Calculated properties

Calculations on the AcSn3 (10-14) surface [R-3m, No. 166] with DFT (r2SCAN) yield a work function of 3.82 eV.